Calculated properties

| formula | system | method | remark | result |
|---|---|---|---|---|
| tetragonal (P42/nmc) ZrO2 with Al on 12.5% of the cation sites and compensating vacancies on 3.12% of the O sites, with the dopants filling adjacent cation planes in turn, normal to the polar phase's c axis | stress-free, Zr28Al4O62 cell | r2SCAN+rVV10 | - | mean Bader charge on Al atoms 2.58 e; mean Bader charge on Zr atoms 2.69 e; mean Bader charge on O atoms -1.38 e |
| Al0.75Sc0.25N in the layered hexagonal phase constrained flat, with anion-site O at 6.25% and compensating cation vacancies at 2.08% of cation sites | εxx = εyy = -2% referred to the wurtzite phase's (0001) plane, one SQS realization, Al35Sc12N45O3 | r2SCAN+rVV10 | - | mean Bader charge on Al atoms 2.52 e; mean Bader charge on Sc atoms 1.85 e; mean Bader charge on N atoms -2.35 e; mean Bader charge on O atoms -1.60 e |
| HfO2:Al,V (9.38 and 9.38 cat%, respectively) in the monoclinic P21/c phase | fully relaxed Hf26Al3V3O64 supercell, one special quasi-random structure | r2SCAN+rVV10 | - | mean Bader charge on Al atoms 2.59 e; mean Bader charge on Hf atoms 2.72 e; mean Bader charge on V atoms 2.36 e; mean Bader charge on O atoms -1.34 e |
| tetragonal polymorph of Hf0.5Zr0.5O2 (P42/nmc) with 3.12% of its cation sites taken by Al and 3.12% by P | fully relaxed Hf15Zr15AlPO64 supercell, one special quasi-random structure | r2SCAN+rVV10 | the tetragonal cell is distorted, and is tetragonal only on average | mean Bader charge on Al atoms 2.59 e; mean Bader charge on Hf atoms 2.73 e; mean Bader charge on Zr atoms 2.70 e; mean Bader charge on P atoms 3.87 e; mean Bader charge on O atoms -1.38 e |
| B3-type AlN with cation-site occupancies of 12.5% In and 12.5% Y | fully relaxed Al36In6Y6N48 supercell, one special quasi-random structure | r2SCAN+rVV10 | - | mean Bader charge on Al atoms 2.48 e; mean Bader charge on Y atoms 1.96 e; mean Bader charge on In atoms 1.48 e; mean Bader charge on N atoms -2.29 e |
| layered hexagonal (held flat) AlN with Zr on 6.25% of the cation sites and compensating vacancies on 2.08% of the cation sites | clamped to the wurtzite phase's (0001) plane at -3% biaxial strain, one quasi-random Al44Zr3N48 cell | r2SCAN+rVV10 | - | mean Bader charge on Al atoms 2.52 e; mean Bader charge on Zr atoms 2.30 e; mean Bader charge on N atoms -2.46 e |